Computed values

With r²SCAN+rVV10, we obtain for C10H10Cl10Cu3N2 [No. 2] a magnetic moment of 0.0 μB per atom.
Calculations on rubidium neptunium molybdenum oxide (RbNpMoO6) [No. 12] with r²SCAN yield a magnetic moment of 0.2 μB per atom.
Calculations on C4H12FeN10S4 [No. 2] with r²SCAN+rVV10 yield a magnetic moment of 0.0 μB per atom.
With r²SCAN, we obtain for Ni9GaAl2 intermetallic [No. 123] a magnetic moment of 0.2 μB per atom.
Calculations on lithium chromium tungsten oxide (LiCrW2O8) [No. 15] with r²SCAN+U yield a magnetic moment of 0.0 μB per atom.
With r²SCAN+rVV10, we obtain for La5Sn2P2 [Cmce] a magnetic moment of 0.0 μB per atom.
With r²SCAN, we obtain for La6Fe2Cu [Immm] a magnetic moment of 0.0 μB per atom.
Calculations on KRuH2Cl8 [No. 2] with r²SCAN+rVV10 yield a magnetic moment of 0.0 μB per atom.
Calculations on lead protactinium chloride (PbPaCl6) [No. 163] with r²SCAN+rVV10 yield a magnetic moment of 0.1 μB per atom.
With r²SCAN+rVV10, we obtain for copper platinum fluoride (CuPt2F12) [No. 2] a magnetic moment of 0.2 μB per atom.
With r²SCAN, we obtain for hafnium iron boride (HfFe4B4) [No. 137] a magnetic moment of 0.0 μB per atom.
With r²SCAN+rVV10, we obtain for C4H12CuN8 [P-1] a magnetic moment of 0.0 μB per atom.